Calculations on niobium incorporated on the molybdenum sublattice (NbMo) (site 1 of 4) in intermetallic TiMo7 in Cmmm (14.3% Nb substitution) with LDA yield a density of states N(E) averaged over approximately EF ± 0.4 eV of 0.645 states/eV per atom.